First-principles data

| crystal | space group | system | theory | remark | axial ¹⁸³W hyperfine coupling b (A∥ = a + 2b) [MHz] |
|---|---|---|---|---|---|
| HfZrO4 | Pc | W replacing Hf (W_Hf), polar orthorhombic phase, Hf and Zr in alternate (001) planes, charge -2, spin 1, about C1 symmetry, nucleus: W with 6 O at 2.07 to 2.28 Å and 1 Zr at 2.87 Å, part of the defect and with the most spin | HSE06 | transition-metal guests' couplings missed their lab check; this charge is never the stable one; the orbital term is left out, and may be large; the isotropic part lacks core polarization; in a test radical the isotropic part was over 25% off the all-electron value | 6.56 |
| monoclinic HfO2 | - | complex of W replacing Hf and Sr replacing Hf (W_Hf–Sr_Hf), charge -1, spin 1/2, about C1 symmetry, nucleus: W with 7 O at 1.88 to 2.23 Å, part of the defect and with the most spin | r2SCAN on HSE06 geometries | transition-metal guests' couplings missed their lab check; the orbital term is left out, and may be large; the isotropic part lacks core polarization; in a test radical the isotropic part was over 25% off the all-electron value | -28.2 |